Computed values

| compound | system | functional | remark | result |
|---|---|---|---|---|
| Al/Ru-terminated RuAl(110) with adsorbed CH2 | - | rev-vdW-DF2 | this method missed its lab check | formation energy relative to CH4(g) and H2(g) 0.64 eV |
| amorphous In-Ga oxide (In:Ga = 1:5) | Ga atom (bonded to 4 O; 3.16 Å from the defect) at interstitial H (charge -1; as a hydroxyl; nearest metals In at 2.5 Å, Ga at 2.6 Å, Ga at 2.6 Å, In at 3.0 Å and Ga at 3.2 Å) | DFT (r2SCAN) | not checked against measurements; a learned potential made the glass; metals trap two of the electrons, and in HSE06 such forms are almost never as stable as charge +1; without the cell's charged background, about 0.2 eV higher per unit of positive charge; with the core hole its sign may differ | initial-state Ga 1s core-level binding energy shift relative to the Ga average in the defect-free film 0.36 eV; initial-state ΔBE(Ga 1s) vs. the same atom without the defect -0.11 eV |